Simulation summary

L11 NiCu(11-20) surface, t_film = 5.0 Å by LDA → surface energy 2.7 J m⁻²
monoclinic Zn7MgO8 (space group Pm) by HSE06 → calculated largest gap near E_F 2.675 eV, calculated occupied-unoccupied gap 2.675 eV